shorted thin-film capacitor of wurtzite-structured Al0.67Sc0.33N(0001) with Ti-terminated TiN(111) as top and bottom electrodes, 8 cation planes thick, ordered alloy with zigzag chains of the rarer cation, rock-salt TiN strained to fit the film, abrupt single-domain model, with 1 N added for each outermost cation at its top interface, polarized away from the top interface by r2SCAN+rVV10 (remark: not checked against measurements; the electrode is strained by up to 5.6%; an electrode reconstructed; includes any change in the interface's reconstruction) → energy change from the stoichiometric interface (relative to N2 at 0 K, uncorrected) -1.23 eV per N added